According to MACE-MPA-0 (machine-learned potential), FeVNb (Imma) (remark: without LO-TO splitting) has a maximum zone-center phonon frequency (no LO-TO splitting) of 253 cm⁻¹.

At the DFT (r2SCAN) level, AuPtRhTi (Pmmm) (remark: without LO-TO splitting) shows a maximum zone-center phonon frequency (no LO-TO splitting) of 207 cm⁻¹.

At the CHGNet 0.3.0 (machine-learned potential) level, AlCoMn2 (F-43m) (+4.5% shear strain between [110] and [001]) (remark: without LO-TO splitting) shows a maximum zone-center phonon frequency (no LO-TO splitting) of 316 cm⁻¹.

At the rVV10 level, Ar (Pm-3n) (at 6 GPa) (remark: without LO-TO splitting) shows a maximum zone-center phonon frequency (no LO-TO splitting) of 267 cm⁻¹.

At the DFT (r2SCAN) level, ordered SnSi1.5Ge0.5C2 (R3m) (at 6 GPa) (remark: without LO-TO splitting) shows a maximum zone-center phonon frequency (no LO-TO splitting) of 845 cm⁻¹.

At the hybrid DFT (HSE06) level, AuNbTi (P4/nmm) (at 8 GPa) (remark: without LO-TO splitting) shows a maximum zone-center phonon frequency (no LO-TO splitting) of 279 cm⁻¹.

At the DFT (LDA) level, L12 Ni3Ge (Pm-3m) (remark: without LO-TO splitting) shows a maximum zone-center phonon frequency (no LO-TO splitting) of 307 cm⁻¹.

At the DFT-PBEsol level, WHfSc2O (P4/mmm) (remark: without LO-TO splitting) shows a maximum zone-center phonon frequency (no LO-TO splitting) of 532 cm⁻¹.